First-principles data

According to r²SCAN, Pd6Ag5As [Immm] has an interband ε2 (0.5 eV) of 71, an interband ε2 (0.75 eV) of 53, an interband ε2 (1 eV) of 36, an interband ε2 (1.25 eV) of 29, an interband ε2 (1.5 eV) of 22 and an interband ε2 (2 eV) of 16. At the r²SCAN level, Y5Ir4Sn [P4/mmm] shows an interband ε2 (0.5 eV) of 84, an interband ε2 (0.75 eV) of 72, an interband ε2 (1 eV) of 45, an interband ε2 (1.25 eV) of 30, an interband ε2 (1.5 eV) of 24 and an interband ε2 (2 eV) of 11. At the r²SCAN level, Ca5Sn4 [C2/m] shows an interband ε2 (3 eV) of 12 and an interband ε2 (5 eV) of 5.6. At the r²SCAN level, niobium diarsenide [C2/m] shows an interband ε2 (0.5 eV) of 17, an interband ε2 (0.75 eV) of 16, an interband ε2 (1 eV) of 16, an interband ε2 (1.25 eV) of 14, an interband ε2 (1.5 eV) of 15 and an interband ε2 (2 eV) of 18.